Simulation summary

[MACE-MPA-0 (machine-learned potential)] VZr5 (space group C2/m, monoclinic): incompressibility = 85 GPa
[PET-OMAD-S (machine-learned potential)] CaScSb (space group P4/nmm): incompressibility = 49 GPa
[PET-OMAD-S (machine-learned potential)] TiSnS3Se (space group C2/m): incompressibility = 40 GPa
[GGA-PBEsol] Mg2Be2SeTe3 (space group R3m, rhombohedral): incompressibility = 48 GPa
[HSE] InMoHf2 (space group P4/mmm, tetragonal): incompressibility = 131 GPa
[MACE-MPA-0 (machine-learned potential)] Ag2TlGaO4 (space group P-3m1): incompressibility = 104 GPa
[GGA-PBEsol] FrCdCl3 (space group P63/mmc): incompressibility = 14 GPa
[GGA-PBEsol] Ni2AgAu3 (space group P4/mmm, tetragonal): incompressibility = 175 GPa
[HISS] Mo2VTa2 (space group R-3m, rhombohedral): incompressibility = 238 GPa
[HSE12s] AlIn2Y (space group P4/mmm, tetragonal): incompressibility = 64 GPa
[LDA] GaAl2Ag3Se6 (space group C2, monoclinic): incompressibility = 67 GPa
[GGA-PBEsol] La4Rh4AgAu (space group C2/m): incompressibility = 80 GPa
[PET-MAD-S 1.6 (machine-learned potential)] Hg3S2Se (space group P63mc, hexagonal): incompressibility = 51 GPa
[HSE] CdPb2Se3 (space group P-3m1): incompressibility = 56 GPa
[r²SCAN] InNaSeTe (space group I212121, orthorhombic): incompressibility = 23 GPa
[GGA-PBEsol] ZnFe2MnN (space group P4/mmm, tetragonal): incompressibility = 229 GPa
[GGA-PBEsol] Ba2CaCl6 (space group P-62m): incompressibility = 42 GPa
[PET-OMAD-S (machine-learned potential)] ZnHg2BeS4 (space group P3m1, trigonal): incompressibility = 66 GPa
[GGA-PBEsol] InSc2Li (space group Cmcm, orthorhombic): incompressibility = 57 GPa
[Stillinger-Weber (force field)] Zn4Cd2SeS5 (space group P1, triclinic): incompressibility = 73 GPa
[PET-OMat-S (machine-learned potential)] Zn4Hg2S5Se (space group R3m, rhombohedral): incompressibility = 59 GPa
[GGA-PBEsol] ordered Mg0.5Hg0.5S (space group I-42d, tetragonal): incompressibility = 59 GPa
[MACE-MPA-0 (machine-learned potential)] AlInCaTe4 (space group P4/nbm, tetragonal): incompressibility = 23 GPa
[GGA-PBEsol] Sc3GaN4 (space group Cmmm): incompressibility = 211 GPa
[MACE-MPA-0 (machine-learned potential)] Na2RbH3 (space group Immm, orthorhombic): incompressibility = 18 GPa
[GGA-PBEsol] HfV3CN3 (space group I4mm, tetragonal): incompressibility = 304 GPa
[rVV10] Zr2MoSe3Te3 (space group Cm, monoclinic) (remark: not the ground state): incompressibility = 27 GPa
[SevenNet-0 (machine-learned potential)] AlZrC2 (space group P4/mmm, tetragonal): incompressibility = 189 GPa
[GGA-PBEsol] FrZnI3 (space group P63/mmc): incompressibility = 13 GPa
[PET-OMat-S+D3(BJ) (machine-learned potential)] LuRb3Br6 (space group R-3, rhombohedral): incompressibility = 13 GPa
[HISS] ZnMnSi (space group P4/nmm, tetragonal) (remark: not the ground state; doubtful): incompressibility = 73 GPa
[SevenNet-l3i5 (machine-learned potential)] Ga3Ru2 (space group I4/mmm, tetragonal): incompressibility = 162 GPa